First-principles data

As1 Ge1 Sb1 Sn2 in P-3m1, no. 164 | r2SCAN | magnetic moment: 0.00 μB/atom
KNb(AsO4)2 in C2/c | r2SCAN+rVV10 | magnetic moment: 0.00 μB/atom
Co1 N2 Sr2 in I4/mmm, no. 139 | r2SCAN+rVV10 | magnetic moment: 0.00 μB/atom
Ni1 Sc1 in Pnma, no. 62 | PBE | magnetic moment: 0.00 μB/atom